| crystal | symmetry | system | method | formation enthalpy [eV] |
|---|---|---|---|---|
| ordered AlP<sub>0.5</sub>As<sub>0.25</sub>Sb<sub>0.25</sub> | Amm2, No. 38 | neutral Sb antisite on the P site, 48-atom cell, from the pure elements | r²SCAN | 1.02 |